crystal & symmetry & system & method & remark & mean atomic volume [Å³ per atom] \\
\hline
Pb$_{2}$HfTiO$_{6}$ & Fm-3m, no. 225 & - & PET-MAD-S 1.6+D3(BJ) (machine-learned potential) & - & 13.0 \\
PdCo & R-3m, no. 166 & - & PBE & not the ground state & 13.4 \\
In2CS & R3m & +2% biaxial strain in the (0001) plane & LDA & - & 20.7 \\
CdHgS2 & P3m1 & - & LDA & - & 24.2 \\